Task: estimate the PBEsol ΔSCF on r2SCAN+rVV10 geometries result for a surface N atom (bonded to H and Si, and to Si of the adsorbate; donating an H bond to N; level with the adsorbate-free surface's top heavy atom) beside the adsorbed product of the step N-SiH(NMe2)2* + N2H4 → N-SiH(NMe2)(NHNH2)* + HNMe2 (earlier: SiH(NMe2)3 binds at N-H and loses NMe2 as HNMe2) on (0001) surface of β-Si3N4 with NH2 and NH coverages of 6.0 and 6.0 nm⁻² (surface coverage 0.67 nm⁻²) (remark: its lab check passed, but had no case like this; the product may have lower forms).
Answer: BE(N 1s) relative to E_vac of the surface prior to adsorption (single-line experimental calibration) 401.41 eV and N 1s BE shift from the substrate signal 0.86 eV

Task: estimate the HSE06 ΔSCF on r2SCAN+rVV10 geometries result for an N atom (bonded to 3 C and Al) of intact adsorbed AlH3(NEtMe2) on hydroxylated α-Al2O3(0001), with 15.3 bridging OH per nm² (coverage 0.73 per nm²) (remark: its lab check passed, but had no case like this).
Answer: BE(N 1s) relative to E_vac of the surface prior to adsorption (single-line experimental calibration) 404.76 eV

Task: estimate the PBEsol ΔSCF on r2SCAN+rVV10 geometries result for an N atom (in a molecule with no bond to the surface; bonded to N and C) of intact adsorbed benzotriazole on Ru(0001) surface with a monolayer of hydrogen adsorbed at fcc hollow sites (surface coverage 0.99 nm⁻²) (remark: its lab check passed, but had no case like this; a charge-transfer final state, so the main line may lie higher).
Answer: EB(N 1s) (EF = 0, calibrated to one experimental line) 398.80 eV

Q: What does PBEsol ΔSCF on r2SCAN+rVV10 geometries give for an N atom (bonded to 2 C and Ge, and to Cu of the surface) of intact adsorbed Ge(NMe2)4 on bare (111)-oriented copper surface (surface coverage 1.14 nm⁻²) (remark: its lab check passed, but had no case like this; the hole is probably overscreened in this small cell)?
A: The EB(N 1s) (EF = 0, calibrated to one experimental line) is 399.43 eV.